First-principles data

H₃O⁺-mediated Si–O bond hydrolysis in SiH₂(GeH₃)–OH (SiGe cluster model) in aqueous solution, microsolvated by 3 extra waters, 1 mol/L etchant, associative route / LC-ωPBE-D3(BJ)/SMD//B3LYP-D4 (remark: this method missed its lab check; the change with temperature is unreliable; probably too high, as the hydronium must stay beside the bond) / log10 of the Eyring rate constant per bond (s⁻¹) at 80 °C and 1 M etchant 4.1 / log10 of the Eyring rate constant per bond (s⁻¹) at 160 °C and 1 M etchant 4.2
2H-MoSe₂ (P63/mmc) substitutionally doped with germanium to 6.7×10²⁰ cm⁻³ (2.08% of the selenium sites), non-SOC calculation, bulk layered phase, ordered array of charge-neutral dopants, undoped lattice constants from r2SCAN+rVV10 / LAK on r2SCAN+rVV10 geometries (remark: not checked against measurements) / energy of the conduction-band valley on the K→H line at 0.25 of its length relative to the CB minimum, undoped host 0.172 eV / change on doping of the conduction-band valley energy at 0.25 from K to H relative to EC -0.002 eV / E_VBM − Ev(K) in the undoped host 0.313 eV
a-Ga₂O₃, O atom (bonded to 3 Ga; 3.95 Å from the defect) at an O vacancy with one H 3.0 Å away (charge -1; as H on metal; the missing O was bonded to 3 Ga; the metals nearest to the vacant site are Ga at 1.0 Å, Ga at 1.8 Å, Ga at 2.5 Å, Ga at 3.0 Å and Ga at 3.2 Å) / LAK on r2SCAN geometries (remark: such values missed their lab check; a learned potential made the glass; metals trap two of the electrons; includes a lasting rearrangement of the glass) / oxygen-17 quadrupolar coupling C_Q 4.75 MHz
amorphous In-Ga-Zn oxide (In:Ga:Zn = 2:3:1), O atom (of a hydroxyl; neighbours Ga at 1.90 Å (which has 5 O), In at 2.09 Å (6 O); H at 0.983 Å; 0.98 Å from the defect) at interstitial H (charge +1; as a hydroxyl; nearest metals Ga at 2.5 Å, Ga at 2.6 Å, Ga at 2.6 Å, Zn at 2.7 Å and In at 2.8 Å), 1 eV broadening, energy scale calibrated to ZnO's measured peak / r2SCAN with half a core hole (remark: such values missed their lab check; a learned potential made the glass) / onset energy of the oxygen K-edge NEXAFS spectrum at the 0.25 Mb level 533.75 eV / centroid energy of the O K-edge absorption spectrum between 528 and 548 eV 540.62 eV / E_peak (O K-edge XAS, peak 1 of 2) 535.1 eV / O K-edge absorption peak energy (2nd of 2 peaks) 540.7 eV
TiC (space group Fm-3m), vacancy-mediated Ga diffusion, on the C sublattice, in a pair with one C vacancy / PBEsol on r2SCAN geometries (remark: the same calculation in r2SCAN missed its lab check) / extrinsic diffusion activation energy (fixed vacancy concentration) 2.59 eV
hydroxylated (101) face of α-cristobalite SiO₂ with 4.9 OH nm⁻² present as single silanols, band of the Si-O stretch of OH bonded to Si (one mode per cell) at the reacting site after the step O-H* + GaMe3 → O-GaMe2* + CH4, slab model with a cell area of 1.6 nm² / rev-vdW-DF2 (remark: such values missed their lab check in r2SCAN+rVV10; the product may have lower forms) / harmonic normal-mode frequency 890 cm^-1
Mo–O bond cleavage in MoO₂(OH)-OMoO₂OH (a cluster model of MoO₃) by H₃PO₄ in aqueous solution, 3 additional explicit H₂O, etchant at 1 mol L⁻¹, path starting with binding of the new group at the metal center / r2SCAN-D4/SMD//B3LYP-D4 (remark: this method missed its lab check; includes the metal's uptake of water; the metal may hold too few waters; forms with a further bridge, which can be much lower, were left out) / activation free energy ΔG‡ from the isolated reactants to TS1 at 25 °C (H transfer with formation of the Mo-O bond) 6.5 kJ/mol / relative free energy of the pre-cleavage intermediate carrying a new non-aqua ligand on the metal (25 °C, sum of isolated reactants set to zero) -25.2 kJ/mol / free energy of the second transition state (Mo–O bond breaking) relative to the isolated reactants at 25 °C 6.1 kJ/mol / Gibbs free energy change from the separated reactants to the product complex at 25 °C -11.3 kJ/mol
scandium-doped R3m InGaZnO₄ with a dopant concentration of 1.4×10²¹ cm⁻³ (11.1% of the gallium sites), host crystal with unmixed Ga and Zn layers at its undoped r2SCAN lattice constants, regularly spaced neutral dopants, without spin-orbit effects / r²SCAN (remark: the same calculation in HSE06 missed its lab check) / theoretical doping-induced band gap change between the host-like band edges 0.128 eV
A-La₂O₃, N_O–Sr_La pair, charge +3, spin 1/2, on the O site with 4 La at a mean 2.39 Å, about C1 symmetry, nucleus: O with 1 N at 1.35 Å, 1 Sr at 2.45 Å and 3 La at 2.52 to 3.26 Å, 1.35 Å from the atom with the most spin, mean of 2 alike / r2SCAN on HSE06 geometries / ¹⁷O NQCC -12.1 MHz / spin density integrated over the atom's Voronoi cell 0.190 electrons
zincblende GaAs (space group F-43m), Auᵢ, lowest-energy configuration for each charge state / HSE06 / ΔE^f (q = +1, EF = Ev, hydrostatic, ΔV/V0 = -1.5%) 156 meV / ΔE^f (q = +1, EF = Ev, hydrostatic, ΔV/V0 = +1.5%) -149 meV / formation energy relative to the unstrained crystal at -2% biaxial strain in the (001) plane, most stable orientation, defect charge +1, Fermi energy at the valence band edge 324 meV / formation energy relative to the unstrained crystal at +2% biaxial strain in the (001) plane, most stable orientation, defect charge +1, Fermi energy at the valence band edge -88 meV / formation energy at -1% strain under [110] uniaxial stress relative to the unstrained crystal, charge state +1, energetically most favourable orientation, Fermi level at the valence band maximum 108 meV / formation energy at +1% strain under [110] uniaxial stress relative to the unstrained crystal, charge state +1, energetically most favourable orientation, Fermi level at the valence band maximum -31 meV
the gas-phase dissociative ionization e⁻ + In(MeCp)Me → In(MeCp)⁺ + CH3 + 2 e⁻ / CCSD(T)//ωB97X-D3(BJ) (remark: not checked against measurements; a structure keeps a stray imaginary mode) / 0 K thermochemical limit for the reaction 7.78 eV
MoO₂Cl₂ adsorbed on CO-precovered Mo(321) with 7.2 CO per nm², periodic surface cell of 1.11 square nanometres / RPBE//rev-vdW-DF2 (remark: the same calculation in rev-vdW-DF2 missed its lab check on clean surfaces; the layer rearranges into a higher form than its reference, and a lower one may exist; it may split as it lands; an adsorbed state may be short-lived) / shift in adsorption energy vs. the clean surface (positive if weaker) 1.70 eV
amorphous In-Ga oxide (In:Ga = 1:2), Ga atom (bonded to 5 O; 3.33 Å from the defect) (the lower in coupling of 2 such) at interstitial H (charge +1; as a hydroxyl; nearest metals Ga at 2.3 Å, Ga at 2.5 Å, Ga at 2.6 Å, In at 2.8 Å and In at 2.9 Å) / HSE06 on r2SCAN geometries (remark: such values missed their lab check; a learned potential made the glass) / ⁷¹Ga QCC (C_Q) -13.2 MHz
amorphous In-Ga-Zn oxide (In:Ga:Zn = 3:1:2), In atom (with a share of the trapped electrons; neighbours O at 2.28, 2.30, 2.30 and 2.45 Å; nearest metal Zn at 3.21 Å; 1.8 Å from the defect) at an O vacancy with one H 2.1 Å away (charge -1; as H on metal; the missing O was bonded to 3 In; the metals nearest to the vacant site are In at 1.8 Å, In at 2.1 Å, In at 2.5 Å, In at 3.7 Å and In at 3.7 Å) / r²SCAN (remark: a learned potential made the glass; the structure isn't a minimum in HSE06; it may ionize in a larger cell; metals trap two of the electrons, and in HSE06 such forms are almost never as stable as charge +1) / sphere-projected s population difference for the same atom (defective minus defect-free) 0.24
decomposition of surface-bound CH₃OH to surface-bound CH₃O and H on Ir(111) with 7.8 coadsorbed Cl atoms per nm², periodic surface cell of 1.03 square nanometres / r2SCAN+rVV10//rev-vdW-DF2 (remark: not checked against measurements; the layer rearranges into a higher form than its reference, and a lower one may exist; the search may have missed a lower arrangement of the layer) / reaction energy relative to isolated adsorbed species, without coadsorbate interactions 1.17 eV
TiO₂(001) (anatase, hydroxylated, terminal OH at 4.7 nm⁻²), surface Ti atom (bonded to 6 O; 1.6 Å below the adsorbate-free surface's top heavy atom) beside intact adsorbed HfCl4, surface concentration Γ = 0.78 nm⁻² / PBEsol ΔSCF on r2SCAN+rVV10 geometries (remark: its lab check passed, but had no case like this; the real surface's full reconstruction is left out; its calibration, in a metal, may not carry over; less sure, as electrons probably drifted into a level that the hole pulls down; less sure for a transition metal in a compound) / Ti 2p3/2 BE (vs. E_vac of the adsorbate-free surface, one-point calibration to experiment) 463.19 eV
gas-phase ligand exchange Ni(Me-amd)2 + SiH2Cl2 → Ni(Me-amd)Cl + SiH2ClN(C(CH3)(NCH3))(CH3), Me-amd: N,N'-dimethylacetamidinate / r2SCAN-D4//ωB97X-D3(BJ) (remark: not checked against measurements) / ΔHr(T = 298 K) 0.5 kJ/mol
RuTi (space group Pm-3m), N trapped at a vacancy of Ru / r²SCAN (remark: not checked against measurements) / log₁₀(N_vac/N_host) for a trapped N fraction of 0.5 at T = 100 °C -23.7 / log₁₀(N_vac/N_host) for a trapped N fraction of 0.5 at T = 400 °C -13.3 / log₁₀(N_vac/N_host) for a trapped N fraction of 0.5 at T = 800 °C -8.5
HN(CH₃)₂ on Al-terminated Ni₂Al₃(10-11) / RPBE//rev-vdW-DF2 (remark: the same calculation in rev-vdW-DF2 missed its lab check) / E_ads (negative if bound) -0.67 eV / formation energy relative to CH₄(g), NH₃(g) and H₂(g) 1.52 eV
an O vacancy with added 2 H near the interface of amorphous Hf0.5Zr0.5O2 on amorphous SiO2, 1.2 Å into the amorphous Hf0.5Zr0.5O2 from interface 1 / HSE06 (remark: one site in one model; a nearby site is lower; a lower state of another sort isn't counted; a lower structure may be missing; the passivant doesn't stay bonded at the defect; its depth differs with its charge; not checked against measurements) / binding energy, positive = bound, referenced to 2 separate H interstitial atoms 4.5 Å into the amorphous Hf₀.₅Zr₀.₅O₂, at EF = EV(a-Hf₀.₅Zr₀.₅O₂) -2.17 eV
CdSe (space group P6₃mc), hexagonal wurtzite, shear plane (0001), shear direction [2-1-10], cell otherwise free to deform / PBEsol / Cauchy shear stress τ under 21% shear deformation 2.15 GPa / Cauchy shear stress τ under 24.5% shear deformation 2.29 GPa / Cauchy shear stress τ under 28% shear deformation 2.32 GPa / Cauchy shear stress τ under 29.8% shear deformation 2.29 GPa / Cauchy shear stress τ under 31.5% shear deformation 2.22 GPa
reactant complex of the gas-phase abstraction Cu(dmap)2 + OH → Cu(CH3N(CH2)CH2CH(CH3)O)(dmap) + H2O, singlet; dmap: 1-dimethylamino-2-propoxide / ωB97X-D3(BJ) / distance between the C and H atoms whose bond is broken in the reaction 1.10 Å / MBO of the C–H bond that breaks in the reaction 0.94 / O–H distance (bond formed in the reaction) 2.35 Å / Mayer bond order of the new O–H bond made by the reaction 0.00
SiC (space group P6₃mc), O_C at the Si core of the vacancy-type Frank partial, polytype 4H, Burgers vector b = 1/4[0001], line sense ⟨11-20⟩, fault lying in (0001), best core structure located, defects 12.3 Å apart along the core / r²SCAN (remark: this method missed its lab check in Si) / defect–dislocation binding energy at EF = EV + 0.57 eV, positive for attraction 0.81 eV / defect–dislocation binding energy at EF = EV + 1.74 eV, positive for attraction 2.62 eV
a-Al₂O₃ with 7.2 F atoms/nm², etch step HF(g) → F (on 1 Al) + H (on 1 O), with the surface's O-Al and O-Al parted (HF splitting its H-F bond, starting over Al and O), lateral cell size: 1.11 nm² / r2SCAN+rVV10 (remark: not checked against measurements; one patch of a glass that a learned potential made; the surface is metastable, as it has a lower form) / activation energy from the adsorbed state 0.39 eV / TS energy relative to isolated reactants -0.62 eV / Ea,rev 0.78 eV